DFT results

1. Cs2RbOCl (#63): r2SCAN+rVV10 distance to the next valence band 0.00 eV
2. TmHg3 (#194): DFT-r2SCAN unscreened plasma energy of free electrons 5.68 eV, least unscreened plasma energy over polarisations 5.53 eV, lowest plasmon 9.36 eV, plasmonic quality −ε1/ε2 at 633 nm 1.2, sunlight absorbed by an opaque piece 26 %, daylight through a 10 nm film 30 %
3. Y2Ni4SbAs3 (#115): DFT-r2SCAN electrons per atom (filled shells, Y 4d) 2.2, band centre from the Fermi level (filled shells, Y 4d) -3.03 eV, electrons per atom (filled shells, Ni 3d) 8.9, band centre from the Fermi level (filled shells, Ni 3d) -2.15 eV, electrons per atom (filled shells, Sb 5s) 1.6, band centre from the Fermi level (filled shells, Sb 5s) -10.38 eV
4. Ga3Ge (#221): DFT-r2SCAN mean Bader charge (Ga) 0.08 e, mean Bader charge (Ge) -0.23 e